PBEsol + Landauer transport gives carbon interstitial at the asymmetric Σ33 grain boundary (-2 -13 5)/(-3 -3 2) in body-centered cubic molybdenum, 33.6° misorientation (MLFF-screened site, rank 16 out of 76 counting from the most stable, areal solute concentration 0.72 atoms/nm²) (remark: the same calculation in r2SCAN missed its lab check on pure metals' clean boundaries) a segregation-induced change in GB specific resistance of 0.056 fΩ m², a specific resistance (resistance × area) of 0.869 fΩ m², an average reflection probability R for electrons incident from the (-2 -13 5) grain of 52.6 %, an average reflection probability R for electrons incident from the (-3 -3 2) grain of 51.8 % and a conductance per area from the Landauer formula of 0.6001 ×10¹⁵ S/m².
r2SCAN-D4//PBE0-D3(BJ) predicts that gaseous ZrEt (remark: a ground state's spin is unsure) has an energy of the quartet relative to the doublet of -13.9 kJ/mol.
scalar-relativistic ωB97M-V predicts that an isolated pair of neutral Ru and Sb atoms (lowest electronic state found, relative to the separate atoms) (remark: not checked against measurements) has an interatomic potential at 0.8 Å of 624.3 eV, an interatomic potential at 0.9 Å of 391.8 eV, an interatomic potential at 1 Å of 253.2 eV, an interatomic potential at 1.1 Å of 165.6 eV, an interatomic potential at 1.2 Å of 108.4 eV and an interatomic potential at 1.3 Å of 70.65 eV.
a mean-field microkinetic model on RPBE//rev-vdW-DF2 (worse than guessing on published processes) predicts that Mo3Si-on-Mo3Si(110) thermal ALD (Si-terminated starting surface, MoBr4 pulse then Si3H8 pulse) (doses: 10 Pa for 2 s then 100 Pa for 10 s, with 5 s purges) (remark: this model missed its lab check; growth from the precursor alone may be false; some by-products' volatility is assumed; self-limited growth, off the film's composition) has a net Mo atom uptake per ALD cycle at 100 °C of 2.0 atoms/nm² and a net Si atom uptake per ALD cycle at 100 °C of 4.0 atoms/nm².
r2SCAN-D4//ωB97X-D3(BJ) predicts that the gas-phase dissociative ionization e⁻ + Ru(allyl)Br(CO)2 → RuBr(CO)2 + allyl⁺ + 2 e⁻ (remark: not checked against measurements) has a thermochemical threshold at 0 K of 10.51 eV.
ωB97M-V/SMD//B3LYP-D4 predicts that the second intermediate in the aqueous cleavage of the Al-O bond of Al(OH)2(H2O)-OSi(OH)3 (a cluster model of a silicate of Al) by H2PO4⁻ (3 further explicit waters, etchant at 1 mol/L, a path on which the metal first binds the new group; at this point: with the bond whole and a new group other than water on the metal) has a Wiberg bond index of the Al–O bond to the leaving group of 0.34, an IAO charge on the central Al atom of 1.49 e and a charge of the departing O atom in the intrinsic atomic orbital basis of -0.89 e.
r2SCAN+rVV10 gives layered hexagonal (held flat) AlN with La on 25% of the cation sites (stress-free, one quasi-random Al36La12N48 cell) a volume per cation of 25.00 Å3 and a unit-cell c/a ratio of 1.335.
ωB97M-V//r2SCAN+rVV10 gives O3 on clean anatase TiO2(101) (associative (non-dissociative) adsorption at 0.86 nm⁻²) an adsorption energy (negative if bound) of -0.52 eV.